First-principles data

## MoSe2(0001) [P6_3/mmc]/WSe2(0001) [P6_3/mmc] junction
r2SCAN+rVV10 with HSE06 band edges results
VBO (MoSe2 relative to WSe2): -0.168 eV
CBO (MoSe2 relative to WSe2): -0.182 eV
measured: the interface of WSe2 with MoSe2: valence band offset = 0.3 eV (in size, atomically thin van der Waals heterostructure, submicrometer ARPES)

## NaScO2(0001) [R-3m]/AlAs(110) [F-43m] junction
r2SCAN+rVV10 with HSE06 band edges results
VBO (NaScO2 relative to AlAs): 0.794 eV
CBO (NaScO2 relative to AlAs): 4.60 eV

## ScNiSb(110) [F-43m]/Ca2PI(10-14) [R-3m] junction
r2SCAN+rVV10 with HSE06 band edges results
VBO (ScNiSb relative to Ca2PI): 1.51 eV
CBO (ScNiSb relative to Ca2PI): -0.459 eV

## LaCrO3(100) [Pnma]/SrCN2(01-12) [R-3m] junction
r2SCAN+rVV10 with HSE06 band edges results
VBO (LaCrO3 relative to SrCN2): -0.180 eV
CBO (LaCrO3 relative to SrCN2): -0.181 eV

## Ba2CaWO6(001) [I4/m]/Li3NbO4(100) [I-43m] junction
r2SCAN+rVV10 with HSE06 band edges results
VBO (Ba2CaWO6 relative to Li3NbO4): 0.404 eV
CBO (Ba2CaWO6 relative to Li3NbO4): -0.835 eV

## CdO(100) [Fm-3m]/ZrSe2(0001) [P-3m1] junction
r2SCAN+rVV10 with HSE06 band edges results
VBO (CdO relative to ZrSe2): -0.244 eV
CBO (CdO relative to ZrSe2): -0.211 eV

## PtF4(100) [Fdd2]/InSe(0001) [P6_3/mmc] junction, fit 2
r2SCAN+rVV10 with HSE06 band edges results
VBO (PtF4 relative to InSe): -2.22 eV
CBO (PtF4 relative to InSe): -0.0368 eV

## Fm-3m CsH(110) on Fd-3m ZnAl2O4(110)
r2SCAN+rVV10 with HSE06 band edges results
VBO (CsH relative to ZnAl2O4): 2.84 eV
CBO (CsH relative to ZnAl2O4): 0.0180 eV

## AgAlSe2(110) [I-42d]/CaF2(111) [Fm-3m] junction
r2SCAN+rVV10 with HSE06 band edges results
VBO (AgAlSe2 relative to CaF2): 4.48 eV
CBO (AgAlSe2 relative to CaF2): -2.71 eV

## Ca2Sn(001) [Pnma]/RbSmSe2(11-20) [R-3m] junction
r2SCAN+rVV10 with HSE06 band edges results
remark: 4f levels left out
VBO (Ca2Sn relative to RbSmSe2): 2.63 eV
CBO (Ca2Sn relative to RbSmSe2): 0.494 eV

## BaZnO2(10-12) [P3_121]/Ge(110) [Fd-3m] junction, fit 2
r2SCAN+rVV10 with HSE06 band edges results
VBO (BaZnO2 relative to Ge): -3.24 eV
CBO (BaZnO2 relative to Ge): 0.0690 eV

## P63/m Si3N4(0001) on Pnma YCuS2(001)
r2SCAN+rVV10 with HSE06 band edges results
VBO (Si3N4 relative to YCuS2): 0.591 eV
CBO (Si3N4 relative to YCuS2): 3.73 eV